compound; space group; system; theory; remark; result
Mg-doped BP (F-43m, 3.12% of B sites substituted, 1.3×10²¹ cm⁻³); -; periodic array of neutral dopants, at the undoped r2SCAN lattice, no spin-orbit coupling; r2SCAN; "not checked against measurements; its carriers are neither clearly free nor bound; the valence band edge is ill-defined"; "computed mean energy of the impurity band in the gap (above the valence band edge) 0.08 eV; computed bottom of the impurity band in the gap (above the valence band edge) -0.10 eV; computed top of the impurity band in the gap (above the valence band edge) 0.34 eV; filling of the impurity band in the gap 60 %; share on Mg of the impurity band in the gap 3 %; share on Mg's neighbors of the impurity band in the gap 29 %"
hafnium orthosilicate (HfSiO4); I4_1/amd; vanadium dopant on a hafnium site, with the pure elements as reservoirs; HSE06; "a hybrid suits this metal reservoir poorly; not checked against measurements"; "formation energy with Fermi level in mid gap 4.15 eV; most stable charge with Fermi level in mid gap -1 e; formation energy with Fermi level at valence band top (charge +1) 4.10 eV; formation energy with Fermi level at valence band top (charge 0) 5.23 eV; formation energy with Fermi level at valence band top (charge -1) 7.77 eV; formation energy with Fermi level at valence band top (charge -2) 12.93 eV"
gaseous MnCp(CO)(CNMe); -; name: carbonyl(cyclopentadienyl)(methyl isocyanide)manganese; binary-encounter-Bethe (BEB) theory on Hartree-Fock orbitals with an ωB97M-V threshold; "not checked against measurements; a ground state's spin is unsure"; "total electron-impact ionization cross section at 8 eV 0.499 Å²; total electron-impact ionization cross section at 10 eV 1.34 Å²; total electron-impact ionization cross section at 12 eV 2.34 Å²; total electron-impact ionization cross section at 15 eV 3.97 Å²; total electron-impact ionization cross section at 20 eV 8.03 Å²; total electron-impact ionization cross section at 30 eV 14.9 Å²"
(Na, F) co-substituted perovskite BaZrO3 (1 Na on Ba sites and 1 F on O sites per 8 formula units); -; lowest arrangement found, stress-free, space group Amm2, pseudocubic axes a ≤ b ≤ c; PBEsol on r2SCAN+rVV10 geometries; not checked against measurements; "mean Born effective charge of Ba along a 2.69 e; mean Born effective charge of Ba along b 2.69 e; mean Born effective charge of Ba along c 2.77 e; mean Born effective charge of Na along a 1.24 e; mean Born effective charge of Na along b 1.24 e; mean Born effective charge of Na along c 1.21 e"
interstitial H near the a-La2O3/a-SiO2 interface; -; 1.8 Å into the amorphous La2O3 from interface 2, bonded to 1 O at charge +1, bonded to 3 La at charge -1; HISS; "one site in one model; shallow levels aren't counted; includes a wider rearrangement of the stack"; "stable charge with the Fermi level at the VBM of amorphous La2O3 1 e; stable charge with the Fermi level at the CBM of amorphous La2O3 -1 e"
ruthenium metal (Ru); P6_3/mmc; decohesion at a (0001) layer of vanadium atoms substituting for ruthenium, 3.95 V per nm² or 1 per 4 primitive cells of the plane, neutral cell, cut between atomic planes 2.13 Å apart; r2SCAN; r2SCAN probably overstates the clean faces' magnetism; "rigid separation energy (at a rigid opening of 0.25 Å) 0.470 J/m²; rigid separation energy (at a rigid opening of 0.45 Å) 1.201 J/m²; rigid separation energy (at a rigid opening of 0.54 Å) 1.555 J/m²; rigid separation energy (at a rigid opening of 0.65 Å) 1.988 J/m²; rigid separation energy (at a rigid opening of 0.9 Å) 2.912 J/m²; rigid separation energy (at a rigid opening of 1.4 Å) 4.312 J/m²"
dimolybdenum carbide (Mo2C); Pbcn; B bound to the C vacancy, B next to 6 Mo, including the vacancy's formation, B taken from B2H6 with release of H2, removed C referred to the pure element; r2SCAN; not checked against measurements; "solution energy (without zero-point energy) 0.09 eV; solution energy (with zero-point energy) -0.23 eV"
Cl-covered Ta(110) at a coverage of 6.5 Cl atoms/nm², starting from the clean surface; -; reaction 1/2 Cl2(g) → Cl(surface), 0.92 nm² cell; RPBE//r2SCAN+rVV10; r2SCAN+rVV10 missed its lab check; "mean reaction energy (from zero up to this coverage) -2.80 eV; mean reaction energy (from 4.3 per nm² up to this coverage) -2.63 eV"
H-terminated Si0.5Ge0.5(100)-(2×1), one H per dimer atom, with added O at 6.5 nm⁻²; -; recoil ejection of O from the surface, kick along the outward normal to the O atom, which has 2 O-Si bonds to the surface and lies 1.21 Å below the highest atom, 1.22 nm² cell at 0 K, one trajectory after a recoil of 12.02 eV; r2SCAN molecular dynamics; -; "force pulling the O back (at 4.59 fs) 5.56 eV/Å; force pulling the O back (at 9.86 fs) 6.33 eV/Å; force pulling the O back (at 15.27 fs) 4.60 eV/Å; force pulling the O back (at 23.46 fs) 2.32 eV/Å; force pulling the O back (at 34.49 fs) 2.11 eV/Å; force pulling the O back (at 50.24 fs) 0.99 eV/Å"
Pca2₁ Hf0.5Zr0.5O2 with Y on 9.38% and V on 9.38% of the cation sites; -; stress-free, one quasi-random Hf13Zr13Y3V3O64 cell; r2SCAN+rVV10; the polar phase is strongly distorted; "mean static permittivity (at fixed strain) 33.3; static permittivity along the long axis a (at fixed strain) 25.3; static permittivity along b (at fixed strain) 32.4; static permittivity along the polar axis c (at fixed strain) 42.1"
titanium mononitride (TiN); Fm-3m; kink in the [010]-oriented step on the (100) surface, unreconstructed, from the vicinal (13 -1 3) surface with kinks 6.3 Å apart and terraces 9.1 Å wide, the sort of kink that has 0.5 fewer N atoms than the crystal and its terraces would have, mean over the Ti atoms with 5 neighbours within 2.53 Å; PBEsol; -; "outward displacement from the bulk site (normal to the vicinal surface) -0.12 Å; mean change in its bond lengths from the bulk -1.5 %; centre of its occupied d states (relative to the Fermi level) -3.53 eV"
vacant O site in amorphous In–W oxide (In:W = 14:1); -; Fermi level at the conduction band minimum, against ½O2; HSE06; "a learned potential made the glass; not checked against measurements; single trapped electrons weren't searched, and may be lower in hybrids"; standard deviation over sites of the formation energy (charge +2) 0.47 eV